First-principles data

Crystal  Symmetry  Case  Theory  Remark  Result
a 5-atom Ti cluster on bare cubic TaN(100), distorted  -  unreacted with the surface  DFT (PBEsol)  the same calculation in r2SCAN+rVV10 missed its lab check; a larger cell may hold a lower, longer shape; rests on an intact structure that is metastable against reacting with the surface; a soft, vacancy-free slab, unlike the real crystal  energy of the heaped or upright form less the flat-lying form 0.31 eV
BOH adsorbed on Ru(0001)  -  -  RPBE//rev-vdW-DF2  the same calculation in rev-vdW-DF2 missed its lab check  formation energy taking BH3(g), H2O(g) and H2(g) as reference states -2.18 eV
CH2F2 adsorbed on the amorphous SiO2 surface carrying 4.1 OH per square nanometre  -  coverage 0.69 per nm², intact  HSE06-D3//r2SCAN+rVV10  the same calculation in r2SCAN+rVV10 missed its lab check; one small patch, and a learned potential made the glass; the surface is metastable, as it has a lower form  adsorption energy, negative when adsorption is favourable -0.47 eV
the reaction MoO2Cl2* + H* → MoO2Cl* + HCl* on Si-terminated Mo3Si(110)  -  -  r2SCAN+rVV10//rev-vdW-DF2  this method puts whole depositions too far uphill  ΔrE for separately adsorbed species 0.75 eV
β-silicon nitride  No. 176  Sb on the Si site, net spin 0 μB at charge +1 and 1 μB at charge 0  DD-r2SCAN  one charge is never the lowest (negative U); such values missed their lab check  E(q = +1, Req of q = 0) − E(q = +1, Req of q = +1) 1.38 eV; Huang–Rhys factor in charge state +1, starting from the geometry of charge state 0 30; effective phonon energy at charge +1, +1/0 configuration coordinate 41 meV; E(q = 0, Req of q = +1) − E(q = 0, Req of q = 0) 1.29 eV; Huang–Rhys factor in charge state 0, starting from the geometry of charge state +1 28; effective phonon energy at charge 0, +1/0 configuration coordinate 41 meV
trivalent carbon defect bonded to three silicon atoms near the interface of SiO2 on the polar faces of 4H-SiC  -  0.8 Å into the 4H-SiC from interface 2, the C face, (000-1), of 4H-SiC against SiO2, total charge 0, reaction: C-H + HF → C-F + H2  RPBE  one path at one site in one model; not checked against measurements  forward activation energy 5.32 eV; reverse reaction barrier 3.10 eV; reaction energy 2.22 eV
gas-phase AlF3 + TiCl4 ligand-exchange product complex before dissociation into AlClF2 and TiCl3F  -  singlet  ωB97X-D3(BJ)  -  Al-F bond length (bond that breaks during the reaction) 1.79 Å; aluminum-fluorine bond order from Mayer analysis for the bond that the reaction breaks 0.63; Ti-Cl bond length (bond that breaks during the reaction) 4.37 Å; titanium-chlorine bond order from Mayer analysis for the bond that the reaction breaks 0.00; Al–Cl distance (bond formed in the reaction) 2.07 Å; Al–Cl Mayer BO (bond made in the reaction) 1.24
sinoite (disilicon dinitride oxide)  -  Ti on the Si site, charge -1, spin 1/2, about C1 symmetry, nucleus: Si with 1 O at 1.64 Å and 3 N at 1.67 to 1.74 Å, 3.09 Å from the atom with the most spin  hybrid DFT (HSE06)  the isotropic part lacks core polarization  weakest principal silicon-29 hyperfine coupling -31.4 MHz; ²⁹Si A-tensor principal component of second-largest magnitude -31.9 MHz; largest-magnitude principal value of the ²⁹Si hyperfine tensor -36.7 MHz
gaseous AlMe(vinyl)⁺  -  singlet, cation of: methyl(vinyl)aluminium  ωB97X-D3(BJ)  -  shortest centre–ligand Al–C bond distance 1.887 Å; max. central atom-ligand distance d(Al-C) 1.905 Å; C–Al–C valence angle 178 degrees
ZrO2  P42/nmc  Er on Zr's site  DFT (r2SCAN)  this charge state isn't settled  minimum Er–O interatomic distance in charge state +1 2.15 Å; displacement of Er from the lattice site in charge state +1 0.09 Å
copper  No. 225  Pt_Cu at the unstable stacking fault along the 1/2[1-10] slip path on (110)  RPBE on r2SCAN geometries  not checked against measurements  E_seg at the site nearest the fault plane, negative for binding 0.161 eV; minimum segregation energy among sites near the fault, negative if attractive 0.005 eV
surface reaction Al(C2H5)2_ads → Al(C2H5)_ads + C2H5_ads on Al3Ta(110), Al termination  -  -  rev-vdW-DF2  this method missed its lab check; no saddle was found on the path; the top lies below the separated reactants or products  activation energy along the proposed path, from the adsorbed reactant 0.08 eV
3C-SiC  F-43m  B on C's site, in its lowest form at each charge  hybrid DFT (HSE06)  the spin is unsure; a charge isn't stable at this strain; not checked against measurements  formation energy shift for q = +1 at EF = EV under +2% in-plane biaxial strain on (001), energetically preferred orientation -104 meV
stepped Ag(100) surface with a single Cu adatom at a close-packed step  -  -  DFT (PBEsol)  -  energy change on moving from the terrace to the foot of the step -0.306 eV
R-stacked bilayer WSe2 sliding from the AbA BcB to the AbA CaC configuration  -  at +1% biaxial strain, sites lettered from the bottom, anions in capitals  optB86b-vdW  not checked against measurements  unit-cell parameter frozen at the single-layer value for the imposed strain 3.330 Å; Δ(V_vac,top − V_vac,bottom) 109.0 mV; switchable out-of-plane polarization P_2D (half the absolute change in dipole per area) 0.483 pC/m; 2D elastic stiffness constant C11 of the monolayer 116.6 N/m; 2D elastic stiffness constant C12 of the monolayer 21.5 N/m
amorphous HfO2 with 6.7 OH/nm²  -  reaction [C6H13S]* + HfCl4 → Cl* + [C6H13S]HfCl3 at a full inhibitor layer of hexanethiol (bound by HexSH + OH* → C6H13S* + H2O; 4.2 per nm²), 1.19 nm² cell, gas at 10 Pa  transition-state theory on optB88-vdW//r2SCAN+rVV10  not checked against measurements; from a constrained structure, not a true saddle; in the adsorbed product the ligand only bridges to the surface; one patch of a glass that a learned potential made; other bonds change too; the separated products may be too high; the top may be a constrained point on the way into the layer; with estimated vibrations  log10(r_net / s⁻¹) per site at 150 °C, competing reactions neglected -1.3; log10(r_net / s⁻¹) per site at 250 °C, competing reactions neglected -1.3; log10(r_net / s⁻¹) per site at 350 °C, competing reactions neglected -1.2
wurtzite Al0.75Sc0.25N alloyed with La at 8.33% of the cation sites  -  stress-free, one quasi-random Al32Sc12La4N48 cell  DFT (PBEsol)  the same calculation in r2SCAN+rVV10 missed its lab check  in-plane optical dielectric constant (perpendicular to c) 5.78; ε∞,∥ 5.96
wurtzite AlN with hafnium substituted on 6.25% of cation sites and a compensating cation-vacancy concentration of 2.08% of cation sites  -  (0001) film at -3% biaxial strain, one quasi-random Al44Hf3N48 cell  DFT (PBEsol)  the same calculation in r2SCAN+rVV10 missed its lab check  thickness-extensional coupling factor squared, k_t² 3.7 %
amorphous ternary oxide containing indium and gallium in a mole ratio of 1 to 5  -  Ga atom (bonded to 4 O; 3.37 Å from the defect) at interstitial H (charge -1; as a hydroxyl; nearest metals Ga at 2.5 Å, Ga at 2.5 Å, Ga at 2.7 Å, Ga at 3.0 Å and Ga at 3.1 Å)  HSE06 on r2SCAN geometries  such values missed their lab check; a learned potential made the glass; metals trap two of the electrons, and in HSE06 such forms are almost never as stable as charge +1; includes a lasting rearrangement of the glass  quadrupole interaction constant C_Q of the ⁷¹Ga nucleus -14.7 MHz
bare Co(0001)  -  C atom (in C2H5; bonded to 3 H and C, and to Co of the surface) of reacted EtI (split into C2H5 (on Co) and I (on Co)), coverage 1.19 per nm²  r2SCAN on r2SCAN+rVV10 geometries  other products may be lower  net Bader charge of the carbon atom in the ground state 0.00 e; q_Bader(C) with the core hole (hole charge included) -1.09 e; Bader electron gain ΔN of the adsorbate in response to core ionization (overestimates the transferred charge) 0.56
hydroxylated bixbyite In2O3(111), with 3.4 bridging OH per nm², after replacing 3.4 OH per nm² by Cl  -  reaction OH(surface) + 1/2 Cl2(g) → Cl(surface) + 1/2 O2(g) + 1/2 H2(g), 1.78 nm² cell  rev-vdW-DF2//r2SCAN+rVV10  not checked against measurements  integral reaction energy at this coverage, averaged from zero coverage 0.90 eV
Sb-substituted TaSi2(10-12) (Si-terminated, one Si → Sb, site depth 0.4 Å)  -  -  BEEF-vdW on rescaled rev-vdW-DF2 geometries  the same calculation in rev-vdW-DF2 missed its lab check on pure metals  substitution energy of Sb for Si (Sb referenced to gas-phase SbH3 minus 3/2 H2, Si to solid Si) -2.00 eV; segregation energy relative to the equivalent site 4.2 Å below the surface (negative if this site is favored) -2.47 eV
orthorhombic platinum hexafluoride  -  -  rev-vdW-DF2  open d shells are described poorly without a U  maximum phonon frequency without LO-TO splitting 666 cm^-1; zero-point energy 0.055 eV/atom; molar vibrational entropy at 298 K (per mole of formula units) 201.5 J/(mol K)
gaseous IrOBr⁻  -  doublet, anion of: bromooxoiridium  ωB97X-D3(BJ)  a ground state's spin is unsure  distance between Ir and O 1.708 Å; distance between Ir and Br 2.400 Å; angle Br-Ir-O 153 degrees
aqueous [Sr(C6H4O2)(H2O)6]  -  distorted dodecahedral, singlet, ligand bound by 2 phenolic O; ligand, in any protonation state: catecholate  ωB97M-V/SMD//B3LYP-D4 with no outer waters  -  lowest Wiberg bond order from Sr to the ligand's phenolic O 0.04; highest Wiberg bond order from Sr to the ligand's phenolic O 0.06; lowest Sr–H2O bond order (Wiberg) 0.04; maximum Sr–OH₂ Wiberg bond index 0.06
bond scission in Ti(CH3)Cl3* giving TiCl3* and CH3* on C49-TiSi2(021) terminated by Si atoms (lattice constants a < c < b)  -  -  harmonic transition-state theory on RPBE//rev-vdW-DF2  DFT didn't follow the whole path  log10 of the probability of reaction per surface impingement from the gas at 300 °C -15.6
amorphous oxide with a metal composition of In:Ga:Zn = 4:2:3  -  O atom (bonded to 2 In and 1 Ga at 1.82 to 2.15 Å), defect-free, quenched sample 4  HSE06 on r2SCAN geometries  such values missed their lab check; a learned potential made the glass  C_Q(¹⁷O) 4.74 MHz
ScAl  Pm-3m  Cl migration by the interstitial mechanism  RPBE on rescaled r2SCAN geometries  not checked against measurements  classical energy barrier to three-dimensional migration (no ZPE) 1.16 eV; migration energy Em for three-dimensional diffusion including r2SCAN ZPE 1.14 eV
the gas-phase reaction SiH3(hmds) → SiH3 + hmds  -  hmds: bis(trimethylsilyl)amido  a collision-limit estimate on r2SCAN-D4//PBE0-D3(BJ)  not checked against measurements  log10(k∞,max/s⁻¹) at 200 °C -25.8; log10(k∞,max/s⁻¹) at 300 °C -17.9; log10(k∞,max/s⁻¹) at 400 °C -12.4
amorphous ternary oxide containing gallium and zinc in a mole ratio of 2 to 1  -  O atom (bonded to 2 Ga and 1 Zn; 2.93 Å from the defect) at an O vacancy holding two H (charge +2; as one H on metal and a hydroxyl; the missing O was bonded to 3 Ga; nearest metals Ga at 1.6 Å, Ga at 2.0 Å, Ga at 2.3 Å, Zn at 3.1 Å and Ga at 3.2 Å)  DFT (r2SCAN)  not checked against measurements; a learned potential made the glass; without the cell's charged background, about 0.2 eV higher per unit of positive charge; with the core hole its sign may differ  O 1s binding energy shift without final-state effects, relative to the O average in the defect-free film 0.20 eV; O 1s binding energy shift in the initial-state approximation, relative to the same atom without the defect 0.20 eV
amorphous oxide with a metal composition of In:Ga:Zn = 5:1:6  -  Ga atom (bonded to 4 O at 1.80 to 1.85 Å), defect-free, quenched sample 2  DFT (r2SCAN)  such values missed their lab check; a learned potential made the glass  quadrupole interaction constant C_Q of the ⁷¹Ga nucleus 10.1 MHz; electric field gradient asymmetry parameter 0.49
gas-phase dissociative ionization e⁻ + SiMe3(StBu) → SiMe3 + StBu⁺ (rearranged) + 2 e⁻  -  -  ωB97M-V//ωB97X-D3(BJ)  not checked against measurements  Eth (thermochemical, 0 K) 10.23 eV